DFT results

When KAlSe2 (I4/mcm) is calculated with r2SCAN meta-GGA, the Hill-averaged shear modulus GH is 18.78 GPa, the modulus of elasticity (Hill average) is 46.10 GPa, the single-crystal elastic constant C11 is 46.60 GPa, the single-crystal elastic constant C12 is 15.31 GPa and the single-crystal elastic constant C13 is 10.76 GPa.